N hopping along O-Si⁴⁺-O in amorphous SiO2, model A (around 79: Si-O-Si 137° and 138°)
functional: HSE06
ΔEf referenced to the same atom in the Si crystal: 2.91 eV
total-energy change for the migration step: -0.09 eV
activation barrier Ea for the diffusion jump: 2.37 eV

Si⁰→Si²⁺→O migration step of Ge in the Si(001)/SiO2 interface structure (entry 38 of model A, with Si–Si = 2.34 Å and ∠(Si–O–Si) = 143°)
functional: HSE06 (VASP, on a learned potential's structure, mesh: 2, spin orbit: False)
ΔEf referenced to the same atom in the Si crystal: 5.20 eV

Si jump Si²⁺ → O → Si⁴⁺ in Si(001)/SiO2 interface model A (across no. 19, Si-O-Si bond angle of 144°)
functional: HSE06 (VASP, on a learned potential's structure, mesh: 2)
ΔEf referenced to the same atom in the Si crystal: 4.39 eV

As migrating at the Si(001)–SiO2 boundary (path Si⁰→Si³⁺→O, model A, entry #5, r(Si–Si) = 2.33 Å, θ(Si–O–Si) = 131°)
functional: HSE06
ΔEf referenced to the same atom in the Si crystal: 1.80 eV
total-energy change for the migration step: 2.78 eV
activation barrier Ea for the diffusion jump: 2.94 eV